1. RuCuAl3 (space group I4mm), (110) surface, 6.6 Å film: r²SCAN surface energy γ 1.39 J m⁻²